{"compound": "amorphous phase of In-Ga-Zn-O with 3:2:1 cation stoichiometry", "system": "O atom (bonded to 2 In and 1 Ga; 3.81 Å from the defect) at an O vacancy holding two H (charge 0; as two H on metals; the missing O was bonded to 1 In, 1 Ga and 1 Zn; nearest metals Ga at 1.8 Å, Zn at 1.9 Å, In at 2.2 Å, Ga at 3.2 Å and Ga at 3.5 Å)", "method": "DFT (r2SCAN)", "remark": "such values missed their lab check; a learned potential made the glass", "quadrupole coupling C_Q of ¹⁷O [MHz]": 4.68, "field-gradient asymmetry η": 0.31}
{"compound": "amorphous oxide of In and Zn in the atomic ratio 2:1", "system": "O atom (bonded to 4 In and 1 Zn; to 3 In and 1 Zn without the defect; 2.93 Å from the defect) at interstitial H (charge -1; as H on metal; nearest metals In at 1.8 Å, In at 1.9 Å, In at 3.0 Å, In at 3.4 Å and Zn at 3.7 Å)", "method": "LAK on r2SCAN geometries", "remark": "such values missed their lab check; a learned potential made the glass; usually not the lowest form at this charge; includes a lasting rearrangement of the glass", "quadrupole coupling C_Q of ¹⁷O [MHz]": 2.46}
{"compound": "amorphous oxide of In and Ga in the atomic ratio 1:2", "system": "O atom (bonded to 2 In and 2 Ga at 1.85 to 2.62 Å), defect-free quenched configuration #3", "method": "r2SCAN with semicore states", "remark": "such values missed their lab check; a learned potential made the glass", "quadrupole coupling C_Q of ¹⁷O [MHz]": 4.61}
{"compound": "amorphous oxide of In and Ga in the atomic ratio 1:5", "system": "O atom (bonded to 3 Ga; 2.68 Å from the defect) (the higher in coupling of 2 such) at an O vacancy holding two H (charge 0; as two H on metals; the missing O was bonded to 3 Ga; nearest metals Ga at 1.9 Å, Ga at 2.0 Å, Ga at 2.1 Å, Ga at 3.7 Å and Ga at 3.9 Å)", "method": "DFT (r2SCAN)", "remark": "such values missed their lab check; a learned potential made the glass", "quadrupole coupling C_Q of ¹⁷O [MHz]": 5.19, "field-gradient asymmetry η": 0.78}